Computed values

compound & space group & method & remark & result \\
\hline
tetragonal Na2MgGeSe4 & I-42m, tetragonal & r2SCAN shifted to the HSE06 gap & - & static index of refraction (electronic only) 2.34; high-frequency dielectric constant ε∞ 5.48; index of refraction at 589 nm 2.48; static electronic birefringence 0.128; 589 nm birefringence 0.151; direct absorption onset at α = 1 μm⁻¹ 3.36 eV \\
rhombohedral BaAuAl2 & R-3m, rhombohedral & r2SCAN & - & λ_dip (reflectance) 530 nm; minimum reflectance of the dip 34 % \\
RbBiHg2Br8 & P-1 & r2SCAN+rVV10 & - & heat of formation -0.85 eV/atom \\
tetragonal Cs2AuHCl6 & I4/mmm, tetragonal & r2SCAN+rVV10 & - & Vzz at the Cs nucleus 0.61 ×10²¹ V/m²; (Vxx − Vyy)/Vzz at the Cs site 0.00; unsigned quadrupole coupling constant (QCC) of Cs 0.051 MHz; highest zero-field quadrupole resonance frequency of the Cs nuclei 0.011 MHz; Vzz at the H nucleus 0.45 ×10²¹ V/m²; (Vxx − Vyy)/Vzz at the H site 0.00 \\
triclinic Bi2AlSe2BrCl4 & P-1, triclinic & r2SCAN+rVV10 shifted to the HSE06 gap & - & static index of refraction (electronic only) 2.48; high-frequency dielectric constant ε∞ 6.17; index of refraction at 589 nm 2.75; static electronic birefringence 0.258; 589 nm birefringence 0.428; direct absorption onset at α = 1 μm⁻¹ 2.34 eV \\
Yb2MnS4 thiospinel & - & r2SCAN & - & heat of formation -1.76 eV/atom \\
FrNa4Hg3F12 & Im-3 & r2SCAN & - & total magnetic moment per atom 0.05 μ_B/atom \\
monoclinic GaHSe & Cm, monoclinic & r2SCAN + SOC & - & energy separation of the spin-split valence bands 2 meV; spin-orbit-induced spin splitting in the conduction band 57 meV \\
Ca2NiRuSn4 & Amm2 & r2SCAN & - & volume per atom 21.8 Å³ per atom \\
monoclinic RbVPS5 & C2/m, monoclinic & r2SCAN+rVV10 & - & total magnetic moment per atom 0.12 μ_B/atom \\
monoclinic Mg2AgAuAs2 & Pm, monoclinic & r2SCAN & - & heat of formation -0.35 eV/atom \\
orthorhombic ScRh5 & Cmmm, orthorhombic & r2SCAN & - & resistivity–mean free path product along the worst axis 12.7 ×10⁻¹⁶ Ω m² \\
Ni2HfSnO6 & R3 & HSE06 & - & theoretical minimum direct band gap 4.61 eV; theoretical fundamental gap including spin–orbit effects 4.54 eV \\
monoclinic Ir2Ga9 & P21/c, monoclinic & r2SCAN & - & bulk modulus B 108 GPa \\
monoclinic Ba2Ag2F7 & C2/m, monoclinic & r2SCAN & - & stiffness matrix element C46 -9.9 GPa \\
trigonal calcium perrhenate & P-3m1, trigonal & r2SCAN+rVV10 & - & n-type DOS effective mass 3.2 m_e; effective density of states at the conduction band edge at 300 K 1.5e+20 cm⁻³; energy distance from the lowest conduction band to the next 0.00 eV; hole effective mass 4.9 m_e; hole DOS effective mass 13 m_e; NV (300 K) 1.2e+21 cm⁻³ \\
CsScGe2Br8 & P-3 & r2SCAN+rVV10 & - & average Bader volume of Cs 39.0 Å3; average Bader volume of Sc 10.3 Å3; average Bader volume of Ge 20.6 Å3; average Bader volume of Br 36.9 Å3 \\
triclinic yttrium chromate(VI) & P-1, triclinic & r2SCAN & - & me* at 15° from the (100) plane normal 3.0 m_e; conduction-band effective mass at 10° to the b direction 5.9 m_e; effective electron mass at 3° to the ab-plane normal 14 m_e \\
LaCu2ZnAl & I-4m2 & r2SCAN & - & hyperbolic bandwidth 0.00 eV; average imaginary part of the interband relative permittivity (800–2500 nm) 43 \\
triclinic C14H12ClNO2 & P-1, triclinic & r2SCAN+rVV10 & - & hole mass 11° off [01−1] 3.4 m_e; hole mass 27° off [1−1−1] 12 m_e; hole effective mass at 8 degrees from the crystallographic a direction 15 m_e \\
orthorhombic Sr2Au3Sn & Pmm2, orthorhombic & r2SCAN & - & resistivity–mean free path product along the worst axis 24.3 ×10⁻¹⁶ Ω m² \\
tetragonal TbRuAsO & P4/nmm, tetragonal & HSE06 & 4f levels left out & theoretical bandgap energy 0.00 eV \\
Ti3Ta & Imm2 & r2SCAN & - & density of states at the Fermi level 1.05 per eV per atom \\
CuMg3O4 & Pm-3m & r2SCAN & - & ε″ (interband, 0.5 eV) 8.6; ε″ (interband, 0.75 eV) 18; ε″ (interband, 1 eV) 6.6; ε″ (interband, 1.25 eV) 2.6; ε″ (interband, 1.5 eV) 1.5; ε″ (interband, 2 eV) 0.56 \\